Simulation summary

IrSi in Pnma, interstitial O, most stable site, O taken from H2O with release of H2 by RPBE on rescaled r2SCAN geometries (remark: not checked against measurements) -> E_sol (no ZPE) 2.88 eV, zero-point-corrected dissolution energy (zero-point term from r²SCAN) 2.69 eV
Ni3Si in Pm-3m, #221, one F atom captured by the Ni monovacancy, F neighboring 1 Si and 2 Ni, vacancy creation included, reference states: F2(g) for added F, elemental nickel for removed Ni by r2SCAN (remark: not checked against measurements) -> E_sol (no ZPE) 1.04 eV, solution energy E_sol including zero-point energy 1.06 eV
amorphous SiO2 (OH/Si = 1/6, modeled as Si36O75H6), one Ne atom, site of lowest insertion energy in one supercell, nearest atom of the unperturbed glass 3.15 Å from its center, tightest contact Ne–O 3.15 Å by r2SCAN+rVV10 (remark: not checked against measurements; the glass is a bond-switching model) -> ΔE_sol (free gas → dissolved state, negative if exothermic) -0.17 eV, vibrational zero-point contribution to the solution energy E_sol 0.01 eV
a-Ta2O5, one Ar atom, site of lowest insertion energy in one supercell, nearest atom of the unperturbed glass 2.51 Å from its center, tightest contact Ar–O 2.74 Å by PBE0-D3(BJ) on r2SCAN+rVV10 geometries (remark: not checked against measurements; a learned potential made the glass) -> ΔE_sol (free gas → dissolved state, negative if exothermic) 0.36 eV
an extra Co atom in amorphous CaMgSi2O6, charge +3, Fermi level at mid-gap, mean over cells' lowest sites by r2SCAN (remark: not checked against measurements; a learned potential made the glass) -> E_sol vs. bulk Co 3.01 eV, E_sol vs. isolated Co atom -1.62 eV
added Li atom in organosilicate glass (SiCOH), methyl-to-silicon ratio 2:3, charge +1, Fermi level at the gap centre, ⟨lowest-energy site⟩ averaged over the simulation cells by r2SCAN+rVV10 on r2SCAN geometries (remark: not checked against measurements; the glass is a bond-switching model) -> E_sol vs. bulk Li -1.62 eV, E_sol vs. isolated Li atom -3.24 eV
an extra Ag atom in amorphous Ru50Ta50, relaxed from the largest voids, mean over sites by PBEsol on r2SCAN geometries (remark: not checked against measurements; a learned potential made the glass) -> E_sol vs. bulk Ag 1.37 eV
Al3Ti in I4/mmm, #139, Ta(Ti) defect by r2SCAN (remark: not checked against measurements) -> Ta impurity formation energy, referenced to bulk Ta and bulk Ti 0.18 eV